SrTl2In2 (I4/mmm), wavelength: 300, thickness: 10 by PBEsol, from the optical spectrum => plasma frequency ωp of the free electrons 4.83 eV
Ca₃La₂Se₄Zn₅ (No. 166), pair: Ca La by PET-MAD, in a cluster expansion on structures that the potential relaxed and DFT didn't (remark: or higher) => temperature at which the structure becomes fully disordered in a cluster expansion trained on machine-learning potential energies 4000 K
In₂PtY (No. 63) by r2SCAN meta-GGA => ρ_calc 9.70 g/cm³, formation energy ΔEcp relative to the most competing phases -5 meV/atom, cohesive energy per atom 4.54 eV atom⁻¹, electronic density of states at the Fermi level N(EF) 0.36 per eV per atom
GeInTe₃ (No. 148) by r2SCAN+rVV10 => ρ_calc 5.95 g/cm³, formation energy ΔEcp relative to the most competing phases -27 meV/atom, cohesive energy per atom 3.11 eV atom⁻¹
BaCd (No. 221) by r2SCAN meta-GGA => ρ_calc 5.45 g/cm³, formation energy ΔEcp relative to the most competing phases -24 meV/atom, cohesive energy per atom 1.90 eV atom⁻¹, electronic density of states at the Fermi level N(EF) 0.71 per eV per atom
2H beta-gallium selenide by vdW-DF-cx => ρ_calc 5.02 g/cm³, formation energy ΔEcp relative to the most competing phases -66 meV/atom [experimental value: density = 5.03 g/cm³ (hexagonal)]
F₂H₄N₂Sn (No. 12) by HSE06+D3 => calculated Eg (direct) 4.88 eV, ρ_calc 3.76 g/cm³, formation energy ΔEcp relative to the most competing phases -11 meV/atom
BaBr₃Li (No. 63) by a symmetry test for piezoelectricity => abs(d33) 0.0 pC/N, largest squared coupling factor of the longitudinal thickness mode 0.0 %, maximum longitudinal piezoelectric strain coefficient 0.0 pC/N, maximum longitudinal piezoelectric stress coefficient 0.00 C m⁻², g33,max 0 mV m/N, hydrostatic piezoelectric coefficient dh 0.0 pC/N
Cd₂Cl₂Se (No. 164) by r2SCAN+rVV10, averaged at 300 K => ⟨mh*⟩ 1.29 m0
KNaB2O4 (R3) by r2SCAN meta-GGA (remark: without LO-TO splitting) => ω_max(Γ) 1559 cm-1
AsCl₃P₂Si₃ (No. 157) by r2SCAN meta-GGA => magnetic moment per atom 0.00 μB per atom
LaPdSb2 (P4/nmm) by r2SCAN+rVV10 => V/N 25.6 Å³/atom
KPaF6 (R-3) by r2SCAN meta-GGA => formation enthalpy -3.84 eV atom⁻¹
HNa₃S (No. 167) by r2SCAN meta-GGA => formation enthalpy -0.83 eV atom⁻¹
F₅Lu₂O₄Re (No. 15) by r2SCAN meta-GGA => ρ_calc 5.89 g/cm³, formation energy ΔEcp relative to the most competing phases 109 meV/atom, cohesive energy per atom 5.94 eV atom⁻¹
B₆CaH₂N₆ (No. 143) by r2SCAN+rVV10 => ρ_calc 1.93 g/cm³, formation energy ΔEcp relative to the most competing phases 109 meV/atom, cohesive energy per atom 6.06 eV atom⁻¹
scandium oxyhydroxide (No. 36) by r2SCAN+rVV10 => V/N 10.5 Å³/atom
Ir₃LuSi₂ (No. 191) by r2SCAN meta-GGA => V/N 15.9 Å³/atom
BaN₂Zn₂ (No. 140) by HSE06 hybrid DFT => formation enthalpy -0.16 eV atom⁻¹
Cs3AgAuI5 (Cc), gap: HSE06, wavelength: 1550, thickness: 500 by r2SCAN+rVV10 with independent particles and HSE06's gap => polarization-dependent absorption edge shift 0.18 eV, absorption coefficient at 1550 nm 0.00 per μm, theoretical maximum solar cell efficiency for a film 500 nm thick 2.5 %, high-frequency dielectric constant ε∞ in the independent-particle approximation 3.97, Vd 16.2
LuBiMoO6 (Pca21) by r2SCAN meta-GGA => ρ_calc 7.95 g/cm³, formation energy ΔEcp relative to the most competing phases 19 meV/atom, cohesive energy per atom 5.69 eV atom⁻¹
As₂LiSn₂ (No. 166) by linear response in r2SCAN => electron-phonon coupling strength 0.80
Li8Pb3 (R-3m) by r2SCAN meta-GGA => magnetic moment per atom 0.00 μB per atom
Sc(SO4)Cl (Pnma) by r2SCAN+rVV10 => ρ_calc 2.69 g/cm³, formation energy ΔEcp relative to the most competing phases 2 meV/atom, cohesive energy per atom 5.18 eV atom⁻¹